compound	space group	case	functional	remark	substitution energy [eV]
SnSi5C6	#115	Sb-on-Sn substitution, 1 in 4	DFT-PBEsol	-	1.35
RhNiSi2	#99	Cu-on-Ni substitution, 1 in 8	DFT-PBEsol	-	0.71
ZrRhAl2	P4/mmm	Sn substituting for Al, 1 in 16	DFT (r2SCAN)	-	0.91
Mn4As6S3	#160	Ge-on-As substitution (site 2 of 4), 1 in 12	AM05	doubtful: it includes the strain energy of another functional's geometry	0.29
BaIr2Sn2	#67	Ge-on-Sn substitution (4-fold site), 1 in 12	r²SCAN+SOC	-	0.05
NbW6Mo	#65	Hf-on-W substitution (site 2 of 3), 1 in 24	DFT (r2SCAN)	-	0.11
tetragonal zircon BiVO4	#141	Y-on-Bi substitution, 1 in 6	DFT (LDA)	doubtful: it includes the strain energy of another functional's geometry	-7.17
Mg2AgAlTe4	#121	Zn-on-Al substitution, 1 in 5	DFT-PBEsol	-	1.07
La2Ir4GeAs3	#115	Ga-on-Ge substitution, 1 in 4	DFT (r2SCAN)	-	0.00
CaLa5S8	#82	Sr-on-La substitution (site 1 of 2), 1 in 10	DFT-PBEsol	-	-0.05
Pt3Al	#140	Au-on-Al substitution, 1 in 8	DFT-PBEsol	-	3.54
Y2CdGe2	#127	Sn-on-Ge substitution, 1 in 12	hybrid DFT (HSE06)	-	0.54
ZrSi2	#15	Bi-on-Si substitution (next to 4 Si and 4 Zr), 1 in 20	PET-MAD-S 1.6 (machine-learned potential)	-	1.45
C40 CrSi2	-	Co-on-Si substitution, 1 in 18	TM	doubtful: it includes the strain energy of another functional's geometry	1.40
Ga3NPAs	Cm	S substituting for As (site 1 of 2), 1 in 6	r²SCAN+D3(BJ)	-	-0.34
Co3GaAl2	#123	Hg-on-Ga substitution, 1 in 4	MACE-MPA-0 (machine-learned potential)	-	2.47